Computed values

We ran r2SCAN meta-GGA on Ni3Ba6O10 (space group Imm2) and found that its crystal density is 6.32 g cm⁻³, its cohesive energy E_c is 5.11 eV per atom and its DOS at E_F is 0.243 per eV per atom.
When PtNiS2 (space group P4_2/m) is calculated with r²SCAN+rVV10, the crystal density is 8.40 g cm⁻³, the ΔE vs. competing phases is 81 meV atom⁻¹, the cohesive energy E_c is 4.73 eV per atom and the DOS at E_F is 0.08 per eV per atom.
We ran r2SCAN meta-GGA on HfTh2O6 (space group Pbcn) and found that its crystal density is 9.77 g cm⁻³, its ΔE vs. competing phases is 40 meV atom⁻¹ and its cohesive energy E_c is 7.94 eV per atom.
We ran r2SCAN meta-GGA on BaYZrPdAu (space group Pmmn) and found that its crystal density is 7.50 g cm⁻³, its ΔE vs. competing phases is 55 meV atom⁻¹, its cohesive energy E_c is 4.51 eV per atom and its DOS at E_F is 0.73 per eV per atom.
We ran r²SCAN+rVV10 on MgGa2TiO6 (space group P2/c) and found that its crystal density is 4.93 g cm⁻³, its ΔE vs. competing phases is 31 meV atom⁻¹ and its cohesive energy E_c is 5.69 eV per atom.
We ran r2SCAN meta-GGA on MoZrO4 (space group P2_1/c) and found that its crystal density is 6.10 g cm⁻³, its ΔE vs. competing phases is 22 meV atom⁻¹, its cohesive energy E_c is 6.69 eV per atom and its DOS at E_F is 0.08 per eV per atom.
We ran r2SCAN meta-GGA on W3SiN5 (space group P-3) and found that its crystal density is 11.42 g cm⁻³, its ΔE vs. competing phases is 8 meV atom⁻¹, its cohesive energy E_c is 6.57 eV per atom and its DOS at E_F is 0.03 per eV per atom.
When FeNbO2F4 (space group Pc) is calculated with r²SCAN+U+rVV10, the crystal density is 4.12 g cm⁻³ and the ΔE vs. competing phases is 66 meV atom⁻¹.
We ran r2SCAN meta-GGA on CuBiBaF7 (space group Pna2_1) and found that its crystal density is 6.20 g cm⁻³, its ΔE vs. competing phases is 52 meV atom⁻¹ and its cohesive energy E_c is 4.26 eV per atom.
We ran r²SCAN+rVV10 on Bi2Tl2Li3Na (space group P-3m1) and found that its crystal density is 7.54 g cm⁻³, its ΔE vs. competing phases is 43 meV atom⁻¹, its cohesive energy E_c is 2.35 eV per atom and its DOS at E_F is 0.00 per eV per atom.
When NbNi3O6 (space group P2_1/c) is calculated with r²SCAN+U, the crystal density is 5.73 g cm⁻³ and the ΔE vs. competing phases is 57 meV atom⁻¹.
We ran r2SCAN meta-GGA on Fe8Ti3Hf2Sb3 (space group Pm-3m) and found that its crystal density is 9.45 g cm⁻³, its ΔE vs. competing phases is 192 meV atom⁻¹, its cohesive energy E_c is 4.60 eV per atom and its DOS at E_F is 0.47 per eV per atom.
When AgNi3As3 (space group Pmmn) is calculated with r²SCAN+rVV10, the crystal density is 8.24 g cm⁻³, the ΔE vs. competing phases is 42 meV atom⁻¹, the cohesive energy E_c is 4.10 eV per atom and the DOS at E_F is 0.41 per eV per atom.
We ran r²SCAN+rVV10 on AlGeBi (space group I4/mmm) and found that its crystal density is 6.96 g cm⁻³, its ΔE vs. competing phases is 219 meV atom⁻¹, its cohesive energy E_c is 3.23 eV per atom and its DOS at E_F is 0.49 per eV per atom.
We ran r2SCAN meta-GGA on BePd (space group P2_13) and found that its crystal density is 8.33 g cm⁻³, its ΔE vs. competing phases is 121 meV atom⁻¹, its cohesive energy E_c is 4.40 eV per atom and its DOS at E_F is 0.31 per eV per atom. In the lab, BePd (Pm-3m) shows a density of 8.54 g/cm³ (X-ray density).
When GdBi3O6 (space group C2/c) is calculated with r²SCAN+rVV10, the crystal density is 8.46 g cm⁻³, the ΔE vs. competing phases is 33 meV atom⁻¹ and the cohesive energy E_c is 4.84 eV per atom.